Computed values

optPBE-vdW predicts that Ca3Al3Sn2VO14 [P321] has an absorption edge at α = 10 μm⁻¹ of 2.171 eV, a 589 nm reflectivity of 21.32 %, a n(589 nm) of 2.680, a k at 589 nm of 0.287, a n(193 nm) of 1.786 and a k at 193 nm of 0.631.
r2SCAN predicts that In2VAsO8 [I-4, #82] has an absorption edge at α = 10 μm⁻¹ of 3.425 eV, a 589 nm reflectivity of 16.20 %, a n(589 nm) of 2.347, a k at 589 nm of 0.000, a n(193 nm) of 2.347 and a k at 193 nm of 1.008.
PBE0 gives BaSc4O7 [Pmmn] an absorption edge at α = 10 μm⁻¹ of 6.915 eV, a 589 nm reflectivity of 8.910 %, a n(589 nm) of 1.851, a k at 589 nm of 0.000, a n(193 nm) of 2.328 and a k at 193 nm of 0.000.
DD-RSH-CAM gives the silver rubidium potassium chloride AgRbK2Cl4 [P2/m, #10] an absorption edge at α = 10 μm⁻¹ of 8.538 eV, a 589 nm reflectivity of 4.408 %, a n(589 nm) of 1.532, a k at 589 nm of 0.000, a n(193 nm) of 1.658 and a k at 193 nm of 0.000.
r2SCAN gives In4Al2Sb3As3 [P-4m2, #115] (biaxially strained by +2.4% in the (001) plane, cell otherwise fixed) an absorption edge at α = 10 μm⁻¹ of 1.649 eV, a 589 nm reflectivity of 37.86 %, a n(589 nm) of 3.849, a n(193 nm) of 0.926 and a k at 193 nm of 2.196.
Measurements on BaO (Fm-3m) find a refractive index of 1.9 (at 589 nm). r2SCAN gives NiAs-type BaO [P63/mmc] an absorption edge at α = 10 μm⁻¹ of 4.126 eV, a 589 nm reflectivity of 13.33 %, a n(589 nm) of 2.150, a k at 589 nm of 0.000, a n(193 nm) of 2.283 and a k at 193 nm of 0.919.
As measured, unstrained WO3 (P21/c) has a refractive index of 2.5 (single crystal, 298 K, mean of principal indices, modified Chaulnes method). r2SCAN predicts that tetragonal tungsten(VI) oxide [P4/ncc, #130] (+0.75% strain applied along the [001] axis) has an absorption edge at α = 10 μm⁻¹ of 2.296 eV, a n(589 nm) of 2.995, a n(193 nm) of 1.236 and a k at 193 nm of 1.121.
In the lab, Li3N (P6/mmm) shows a refractive index of 2.12 (at 589 nm, only one index listed). B1WC gives lithium nitride [Cmcm, #63] an absorption edge at α = 10 μm⁻¹ of 3.633 eV, a 589 nm reflectivity of 14.40 %, a n(589 nm) of 2.223, a k at 589 nm of 0.000, a n(193 nm) of 1.435 and a k at 193 nm of 1.886.
DD-RSH-CAM gives copper(I) dicyanamide [Cmcm, #63] (+1.2% [001]/[100] shear strain) an absorption edge at α = 10 μm⁻¹ of 5.106 eV, a 589 nm reflectivity of 10.73 %, a n(589 nm) of 1.974, a k at 589 nm of 0.000, a n(193 nm) of 2.190 and a k at 193 nm of 0.960.
mTASK predicts that Sn2Zr2S7Se [P3m1, #156] has an absorption edge at α = 10 μm⁻¹ of 2.531 eV, a 589 nm reflectivity of 25.07 %, a n(589 nm) of 3.003, a k at 589 nm of 0.068, a n(193 nm) of 2.615 and a k at 193 nm of 1.359.
evGW0@PBEsol predicts that monoclinic Ba2BiTaO6 (ε = +1.5% along [001], all other strain components zero) has an absorption edge at α = 10 μm⁻¹ of 4.286 eV, a 589 nm reflectivity of 14.86 %, a n(589 nm) of 2.254, a k at 589 nm of 0.000, a n(193 nm) of 2.630 and a k at 193 nm of 1.525.
HSE03 gives Ba2GeS3 [C2/c, #15] (at the lattice parameters of Sr2GeS3) an absorption edge at α = 10 μm⁻¹ of 2.911 eV, a 589 nm reflectivity of 22.87 %, a n(589 nm) of 2.833, a k at 589 nm of 0.000, a n(193 nm) of 1.565 and a k at 193 nm of 1.482.
HSE06 gives the lutetium copper oxide LuCuO3 [Pbcm, #57] an absorption edge at α = 10 μm⁻¹ of 2.860 eV, a 589 nm reflectivity of 22.19 %, a n(589 nm) of 2.781, a k at 589 nm of 0.000, a n(193 nm) of 1.544 and a k at 193 nm of 0.530.
PBEsol predicts that the hafnium titanium oxide HfTi3O8 [P422, #89] has an absorption edge at α = 10 μm⁻¹ of 3.100 eV, a 589 nm reflectivity of 23.89 %, a n(589 nm) of 2.912, a k at 589 nm of 0.003, a n(193 nm) of 2.288 and a k at 193 nm of 1.884.
Experimentally, unstrained CuAlS2 (chalcopyrite, I-42d) has a refractive index of 2.4. r2SCAN gives chalcopyrite copper aluminum disulfide (+1% (110) biaxial strain) an absorption edge at α = 10 μm⁻¹ of 3.356 eV, a 589 nm reflectivity of 20.86 %, a n(589 nm) of 2.681, a k at 589 nm of 0.001, a n(193 nm) of 2.776 and a k at 193 nm of 1.014.
rev-vdW-DF2 predicts that silane [C2/c, #15] has an absorption edge at α = 10 μm⁻¹ of 6.624 eV, a 589 nm reflectivity of 6.427 %, a n(589 nm) of 1.679, a k at 589 nm of 0.000, a n(193 nm) of 2.493 and a k at 193 nm of 0.041.
HSEsol predicts that the magnesium zinc mercury arsenide Mg4ZnHgAs4 [P3m1, #156] (ε = -4.5% along [0001], all other strain components zero) has an absorption edge at α = 10 μm⁻¹ of 1.860 eV, a 589 nm reflectivity of 40.48 %, a n(589 nm) of 4.297, a k at 589 nm of 0.905, a n(193 nm) of 1.280 and a k at 193 nm of 2.667.
r2SCAN predicts that SrCaSe4 [P4/nbm] has an absorption edge at α = 10 μm⁻¹ of 2.405 eV, a 589 nm reflectivity of 26.32 %, a n(589 nm) of 3.103, a n(193 nm) of 2.320 and a k at 193 nm of 1.486.
HSE06+D3 predicts that GeCl3 [R-3, #148] has an absorption edge at α = 10 μm⁻¹ of 4.971 eV, a 589 nm reflectivity of 6.678 %, a n(589 nm) of 1.697, a k at 589 nm of 0.000, a n(193 nm) of 2.161 and a k at 193 nm of 0.086.
HSE06 predicts that the strontium calcium bismuth selenide Sr2Ca2Bi2Se [I4/mmm, #139] (under 1 GPa) has an absorption edge at α = 10 μm⁻¹ of 1.612 eV, a 589 nm reflectivity of 36.91 %, a n(589 nm) of 3.776, a k at 589 nm of 1.062, a n(193 nm) of 0.946 and a k at 193 nm of 1.504.
DD-r2SCANH gives K2TiBr4I2 [C2/m, #12] (under 6 GPa) an absorption edge at α = 10 μm⁻¹ of 2.385 eV, a 589 nm reflectivity of 22.96 %, a n(589 nm) of 2.840, a k at 589 nm of 0.012, a n(193 nm) of 1.913 and a k at 193 nm of 0.438.
r2SCANh gives PbN3Br [P21/m] (on the lattice of PbN3Cl) an absorption edge at α = 10 μm⁻¹ of 3.918 eV, a 589 nm reflectivity of 18.44 %, a n(589 nm) of 2.505, a k at 589 nm of 0.000, a n(193 nm) of 2.181 and a k at 193 nm of 1.854.
HSE06 predicts that In3Al2Sb3As2 [Cm, #8] has an absorption edge at α = 10 μm⁻¹ of 2.094 eV, a 589 nm reflectivity of 37.17 %, a n(589 nm) of 4.064, a k at 589 nm of 0.478, a n(193 nm) of 1.028 and a k at 193 nm of 2.426.
DD-PBE0 predicts that fluoroperovskite TlCaF3 has an absorption edge at α = 10 μm⁻¹ of 7.411 eV, a 589 nm reflectivity of 5.288 %, a n(589 nm) of 1.597, a k at 589 nm of 0.000, a n(193 nm) of 1.841 and a k at 193 nm of 0.000.